First-principles data

Si [No. 227], hafnium replacing silicon at the Shockley partial of 90° character, Burgers vector 1/6⟨112⟩, line along ⟨110⟩, glide plane (111), core structure: glide set, with the single-period reconstruction, one defect per 15.4 Å of line by r2SCAN (remark: this method missed its lab check) → binding energy to the dislocation (positive = attractive) at a Fermi level 0.08 eV above the VBM 1.77 eV, binding energy to the dislocation (positive = attractive) at a Fermi level 0.59 eV above the VBM 1.84 eV
Ge [No. 227], manganese replacing germanium at the Shockley partial of 90° character, Burgers vector 1/6⟨112⟩, line along ⟨110⟩, glide plane (111), core structure: glide set, with the single-period reconstruction, one defect per 16.1 Å of line by r2SCAN (remark: this method missed its lab check in Si; the clean core has a lower form, which was corrected for) → segregation energy from the bulk (charge state -2) to the dislocation core (charge state -1), Fermi level at mid-gap, sign chosen so that positive means attraction 1.20 eV, binding energy to the dislocation in charge state 0 (positive = attractive) 1.06 eV, binding energy to the dislocation in charge state -1 (positive = attractive) 1.09 eV
gallium arsenide GaAs [No. 216], Fe substituting for Ga at an undissociated screw dislocation, Burgers vector 1/2⟨110⟩, line along ⟨110⟩, core structure: glide set, reconstructed with a double period, one defect per 16.0 Å of line by r2SCAN (remark: this method missed its lab check in Si) → binding energy to the dislocation (positive = attractive) at a Fermi level 0.14 eV above the VBM 0.26 eV, binding energy to the dislocation (positive = attractive) at a Fermi level 0.79 eV above the VBM 0.49 eV
SiC [No. 216], Cu_Si at the Si core of the 90° Shockley partial dislocation, Burgers vector 1/6⟨112⟩, line along ⟨110⟩, glide plane (111), core structure: glide set, with the double-period reconstruction, one defect per 12.3 Å of line by r2SCAN (remark: this method missed its lab check in Si) → binding energy to the dislocation (positive = attractive) at a Fermi level 0.52 eV above the VBM 2.88 eV, binding energy to the dislocation (positive = attractive) at a Fermi level 1.72 eV above the VBM 2.42 eV
aluminum arsenide AlAs [No. 216], Cu_Al at the Al core of the 90° Shockley partial dislocation, Burgers vector 1/6⟨112⟩, line along ⟨110⟩, glide plane (111), core structure: glide set, with the double-period reconstruction, one defect per 16.1 Å of line by HSE06 on r2SCAN geometries (remark: the same calculation in r2SCAN missed its lab check in Si) → binding energy to the dislocation in charge state 0 (positive = attractive) 2.23 eV
indium phosphide InP [No. 216], Be_i at the 30° In-core Shockley partial, Burgers vector 1/6⟨112⟩, line along ⟨110⟩, glide plane (111), core structure: glide set, with its core atoms paired along the line, one defect per 16.7 Å of line by dielectric-dependent r2SCAN hybrid on r2SCAN geometries (remark: the same calculation in r2SCAN missed its lab check in Si; the core shifts or is rebuilt, so it depends on the defects' spacing; includes the potential of a charged line, which depends on the cell) → binding energy to the dislocation in charge state +2 (positive = attractive) 1.05 eV